Crystal  Symmetry  System  Functional  Lattice constant a [Å]  Density [g/cm³]  Mean distance to the nearest neighbour [Å]  Shortest distance from Pt to its first shell of neighbours [Å]  Longest distance from Pt to its first shell of neighbours [Å]  Strain normal to the (111) plane [%]
intermetallic FePtNi6  Fm-3m  +1% biaxial strain in the (111) plane  GGA-PBE  7.243  10.54  2.547  2.547  2.575  -0.628